Computed values

PET-OMat-S (machine-learned potential) gives Cu substituting for Rh (next to 3 Cr and 9 Rh) in CrRh3 (P-6m2) (1 in 27) a substitution energy E_sub of 0.8 eV.
WC predicts that a (110) slab of MgRh2Al (P4/mmm) (slab thickness = 4.2 Å) (remark: doubtful: it includes the strain energy of another functional's geometry) has a surface energy per unit area of 2.2 J/m^2.
DFT-r2SCAN predicts that HfSeTe (C2/m) (remark: doubtful: the average over energy may be far from the value at the Fermi level itself, and can even change the other way) has a N(E) within ~0.4 eV of EF of 0.104 states/eV per atom.
DFT-HSE06 predicts that substitutional lanthanum on the yttrium site (La_{Y}) (site 3 of 3) in MgY2Zn3 (P-3m1) (1/12 substitution) has a substitution energy E_sub of 0.1 eV.
DFT-r2SCAN predicts that substitutional nickel on the titanium site (Ni_{Ti}) in L12 TiAl3 (x_Ni = 25%) has a unit cell dimension a of 3.957 Å, an average distance from the impurity site to the 12 nearest atoms of 2.852 Å and a ΔV_atom/V_atom of 0.043 %.
OFR2 predicts that Zr4Ta2NiGe2 (Amm2) (remark: doubtful: it includes the strain energy of another functional's geometry) has an energy relative to the composition-weighted average of Zr6NiGe2 and Ta6NiGe2 in their P-62m forms of 75.16 meV/atom.
DFT-PBEsol predicts that the (110) surface of Heusler TiCo2Sn (Fm-3m) (6.4 Å film) has a net spin moment of 0.0 μB per atom.
DFT-PBEsol gives the (010) surface of CaMg3Zn (P21/m) (8.5 Å film) (remark: doubtful) a N(E) within ~0.2 eV of EF of 0.498 states/eV per atom.
DFT-HSE06 predicts that substitutional indium on the cadmium site (In_{Cd}) (next to 3 S and 1 Te) in Cd2Zn4S3Te3 (P3m1) (1/8 substitution) has a calculated largest energy gap near the Fermi level of 0.392 eV and a calculated HOMO-LUMO gap of 0.000 eV.
HSE12s gives a (11-20) slab of Ni3Fe (R-3m) (slab thickness = 6.2 Å) (remark: doubtful: it includes the strain energy of another functional's geometry) a surface energy per unit area of 1.1 J/m^2.
DFT (LDA) gives a 2D form of GaAl3N3Sb (P3m1) (2-layer stack) (remark: doubtful: the differences between the cells may be largely numerical noise or rounding) an E_vac − EF of 4.8 eV.
DFT-HSE06 gives the (100) surface of Sc4AsS3 (I4/mmm) (5.2 Å film) an E_vac − EF of 3.1 eV.
DFT-PBEsol predicts that a (101) slab of Sc5Cu4Al (thickness ≈ 13 Å, indexed as {510} in the underlying cubic cell, Ag substituted for the outermost Cu) has an E_vac − EF of 3.7 eV.
In experiments on SnO2 (P42/mnm), the band gap is 3.5 eV (n-type electrode). HSE12 gives substitutional tellurium on the tin site (Te_{Sn}) in rutile SnO2 (1/8 substitution) a calculated largest energy gap near the Fermi level of 2.056 eV and a calculated HOMO-LUMO gap of 2.056 eV.
DFT-HSE06 gives a neutral Cu-on-Ag antisite (site 1 of 3) in Ag3CuIn8 (P422) (24-atom cell, from the pure elements) (remark: doubtful: it includes the strain energy of another functional's geometry) a defect formation enthalpy ΔHf of 0.0 eV.
HISS predicts that InSbS3 (C2/m) has a calculated direct gap Eg,dir of 2.247 eV and a reciprocal of the direction-averaged inverse hole effective mass of 0.783 mₑ.